DFT results

compound	symmetry	theory	N(EF) [per eV per atom]
MgPdSn₂	#11	r2SCAN	0.31